Computed values

| formula | symmetry | case | functional | remark | WF [eV] |
|---|---|---|---|---|---|
| GePtSn(110) surface | F-43m | film thickness 11.0 Å | HSE | - | 4.7 |
| Al4RuSc5(110) surface | P4/mmm | film thickness 4.7 Å | DFT-LDA | - | 3.1 |
| MgRu2V(110) surface | P4/mmm | film thickness 8.4 Å | r2SCAN+rVV10 | - | 4.6 |
| AlAu2Ti(110) surface | P4/mmm | film thickness 8.6 Å | r2SCAN+rVV10 | - | 4.4 |
| FePSe | P21/c | (001) surface, 7.9 Å film | HSE | doubtful | 4.9 |
| Al3CoLa3Si2(10-10) surface | P-62m | film thickness 6.1 Å | r²SCAN | - | 3.0 |
| LaTa2Fe3 | P4/mmm | (110) surface, 6.4 Å film | HSE | - | 3.6 |
| GeTi5(100) surface | Cmmm | film thickness 7.8 Å | HSE | - | 3.8 |
| Ag2Ba2Sn | - | (010) surface slab, about 13 Å thick, orientation given in the ordered crystal's axes, with zinc in place of the outermost silver | r²SCAN | - | 2.6 |
| PdPt8(110) surface | I4/mmm | film thickness 5.9 Å | r²SCAN | - | 5.7 |
| CSe3Ta3 | R-3 | 2D sheet, 2L | DFT-LDA | - | 4.9 |
| AuV(100) surface | P2_1/m | film thickness 10.9 Å | DFT-LDA | - | 4.5 |